Computed values

PBEsol gives a neutral Ag vacancy in Pt2AgSe4 in P2/m (28-atom cell) (remark: doubtful: the moment doesn't fit the electron count, so bands are partly filled on this k-mesh) a M_tot per cell of 0.625 Bohr magnetons and a largest on-site spin moment of 0.102 Bohr magnetons.

r2SCAN predicts that eta-Ta₂N₃ (remark: doubtful: the cell's symmetry or starting geometry may have kept it from a lower structure) has a density of electronic states g(E) within roughly 0.4 eV on either side of the Fermi level of 0.270 states/eV per atom.

PBEsol gives ordered Sn₀.₅Ge₀.₅Se₂ in P4̄2c, tetragonal a ΘD (elastic) of 146.4 K.

optB88-vdW predicts that TaNiPt intermetallic in Pmmn, orthorhombic (remark: doubtful: it includes the strain energy of another functional's geometry) has a formation energy from the elements of -0.5 eV/atom.

r2SCAN+SOC predicts that the cesium palladium mercury chloride Cs₂PdHgCl₆ in I4/mmm, tetragonal (remark: doubtful: it includes the strain energy of another functional's geometry) has a formation energy from the elements of -1.4 eV/atom.

HSE06 predicts that a neutral Ag self-interstitial in LaAg₈Zn₄ intermetallic in C2/m, monoclinic (26-atom cell, from the pure elements) (remark: doubtful: it includes the strain energy of another functional's geometry) has an E_f of 2.3 eV.

r2SCAN predicts that MgY2SiO6 in R-3 has an a-axis lattice constant of 5.306 Å and a c-axis length of 12.62 Å.

r2SCAN predicts that a neutral vacancy on the Ta sublattice in barium tantalum titanium oxide Ba₃Ta₂TiO₉ in P3̄m1, trigonal (45-atom cell) has an avg. 1NN radial relaxation around the defect (+ outward, − inward) of 0.247 Å and a largest host-atom relaxation distance of 0.280 Å.

r2SCAN gives substitutional Mn on the Nb site in niobium palladium antimonide Nb₂Pd₉Sb in P4/mmm, tetragonal (1 in 4) a density of electronic states g(E) within roughly 0.4 eV on either side of the Fermi level of 0.457 states/eV per atom, a near-EF spin polarization of 0.44 %, a M_tot per cell of 4.832 Bohr magnetons and a largest on-site spin moment of 4.394 Bohr magnetons.

PET-OMAD-S (machine-learned potential) predicts that Cu₃AuAg₂In₄Sn₂ in Fmm2, orthorhombic has a transverse sound velocity vt of the polycrystalline aggregate of 1.466 km/s and a ΘD (elastic) of 180.6 K.

rMS-RPBEl predicts that Hf₄ZrRh intermetallic in P4/mmm, tetragonal (remark: doubtful: it includes the strain energy of another functional's geometry) has a formation energy from the elements of -0.3 eV/atom.

BEEF-vdW gives LuGaB₂O₅N in P1, triclinic (far pair) a M_tot per cell of 2 Bohr magnetons and a largest on-site spin moment of 0.566 Bohr magnetons.

PBEsol predicts that a neutral Mn vacancy (next to 4 Nb and 4 Ta) in TaNb2Mn3 in P4/mmm (24-atom cell, from the pure elements) has an E_f of 2.0 eV.

LDA predicts that ScNiAl₄ intermetallic in P2₁/m, monoclinic has a density of electronic states g(E) within roughly 0.4 eV on either side of the Fermi level of 0.338 states/eV per atom.

PET-OMat-S (machine-learned potential) predicts that a neutral W antisite on the Hf site in HfWZn₄ intermetallic in F4̄3m, cubic (24-atom cell, from the pure elements) has an E_f of 1.1 eV.

r2SCAN predicts that the (010) surface of PtPdIn intermetallic in C2/m, monoclinic (4.1 Å film) (remark: doubtful) has a density of electronic states g(E) within roughly 0.2 eV on either side of the Fermi level of 0.641 states/eV per atom.

r2SCAN gives In3Ga3As5Sb in Pmm2 an a-axis lattice constant of 4.216 Å, a b-axis lattice constant of 12.62 Å and a c-axis length of 5.984 Å.

HSE06 gives the (110) surface of MoRh₅Ga₄ intermetallic in P4/mmm, tetragonal (8.1 Å film) a density of electronic states g(E) within roughly 0.2 eV on either side of the Fermi level of 0.354 states/eV per atom.

HSE12s+SOC gives the Heusler HfNi₂Al(110) surface (4.3 Å film) (remark: doubtful: it includes the strain energy of another functional's geometry) a surface energy σ of 1.8 J/m2.

evGW0@r2SCAN gives substitutional Hg on the Li site in LiSbF₆ in R3̄, rhombohedral (1 in 4) a calculated maximum bandgap in the neighbourhood of the Fermi energy of 4.311 eV and a calculated gap between the highest occupied and lowest unoccupied levels of 3.355 eV.

mBEEF predicts that the (010) surface of La₃In₂ intermetallic in Immm, orthorhombic (7.4 Å film) has a work function Φ of 4.0 eV.

PBEsol+DMFT gives substitutional Fe on the Pt site in Cu3Au-type PtCu₃ (25% Fe) a largest lasting magnetic moment of any d shell in the paramagnetic regime of 2.569 Bohr magnetons and a largest instantaneous d-shell moment m_inst of 2.715 Bohr magnetons.

r2SCAN+rVV10 gives a neutral Mo self-interstitial in TaMoS₂Te₂ in Pm, monoclinic (24-atom cell) (remark: doubtful: the cells may differ in a second way, such as a distortion that only some of them made, so their differences needn't come from the stated change) a density of electronic states g(E) within roughly 0.4 eV on either side of the Fermi level of 0.375 states/eV per atom.

PBEsol predicts that a neutral Cs self-interstitial in Cs₂SeCl₆ in Fm3̄m, cubic (36-atom cell) has a M_tot per cell of 1 Bohr magnetons and a largest on-site spin moment of 0.392 Bohr magnetons.